GGA-PBEsol gives the (001) surface of VNbSe4 (P21/c) (11.5 Å film) a workfunction of 5.0 eV. In the lab, Fe (Im-3m) shows a work function of 4.4 eV ((001) face, approximate value). r²SCAN predicts that the (001) surface of Fe (Fm-3m) (3.4 Å film) has a workfunction of 5.0 eV. GGA-PBE gives Cu₄Al₃ (112̄0) (R3̄m) (d_slab = 4.0 Å) a workfunction of 4.1 eV. GGA-PBEsol gives Ta₂AsP (010) (Imm2) (d_slab = 10.2 Å) a workfunction of 4.7 eV. GGA-PBEsol predicts that Ti₂GeSi₃ (100) (C2) (d_slab = 4.2 Å) has a workfunction of 4.3 eV. GGA-PBEsol predicts that the (110) surface of Co3Al4 (C2/m) (10.9 Å film) has a workfunction of 4.4 eV. GGA-PBEsol predicts that B1 scandium monosulphide (001) (d_slab = 15.4 Å) has a workfunction of 2.9 eV. As measured, NiO (NaCl type, Fm-3m) has a work function of 5.55 eV. GGA-PBE gives the (001) facet of NiO (nickel monoxide) (Fm3̄m) (d_slab = 8.2 Å) (remark: doubtful) a workfunction of 4.4 eV. r2SCAN+SOC gives a two-dimensional structure of NbWSe₄ (Cm) (N = 2 layers) a workfunction of 5.5 eV. LDA predicts that the (100) surface of NbTi (Cmmm) (6.4 Å film) has a workfunction of 3.1 eV. Experiment gives SrB6 (Pm-3m) a work function of 2.67 eV (thermionic emission). PBE+D3(BJ) predicts that the (110) facet of SrB₆ (strontium boride) (Pm3̄m) (d_slab = 14.8 Å) has a workfunction of 4.8 eV. GGA-PBE gives a two-dimensional structure of C (carbon) a workfunction of 4.3 eV. GGA-PBE gives LiNiAl₂ (110) (Fm3̄m) (d_slab = 6.2 Å) a workfunction of 3.9 eV. optB88-vdW predicts that α-elemental tin (111) (hydrogen-terminated film, 11.3 Å thick) (remark: doubtful) has a workfunction of 4.7 eV. Experimentally, CrSi2 (P6222) has a work function of 3.7 eV. optB86b-vdW gives C40 chromium disilicide (0001) (P6₂22) (d_slab = 6.3 Å) a workfunction of 4.4 eV. r²SCAN predicts that a (110) film of CaAu2Cd (about 7 Å thick) has a workfunction of 3.5 eV. Experimentally, Co (fcc, Fm-3m) has a work function of 5 eV. GGA-PBEsol gives the (111) facet of Co (cobalt metal) (Fm3̄m) (d_slab = 6.0 Å) a workfunction of 5.2 eV. PBE+D3(BJ) gives the (11-20) surface of Na2LiSbO4 (P-6m2) (5.4 Å film) a workfunction of 4.2 eV. GGA-PBEsol predicts that Fe₃PtNi₂ (100) (C2/m) (d_slab = 11.5 Å) has a workfunction of 4.3 eV. rSCAN predicts that Mo₃WSi₈ (010) (Immm) (d_slab = 7.9 Å) has a workfunction of 4.6 eV. LDA predicts that a two-dimensional structure of C₂As₂Te has a workfunction of 4.9 eV. PBE+D3(BJ) predicts that Ag₂CuSb (010) (Pmn2₁) (d_slab = 10.3 Å) has a workfunction of 4.4 eV. LDA predicts that the (110) surface of MnRh (Pm-3m) (12.5 Å film) has a workfunction of 5.0 eV. GGA-PBEsol gives Li₂ZnGe (110) (F4̄3m) (d_slab = 6.5 Å) a workfunction of 4.0 eV.